[MACE-MPA-0 (machine-learned potential)] PdGa2 (Fm-3m): atomic volume = 18 Å^3/atom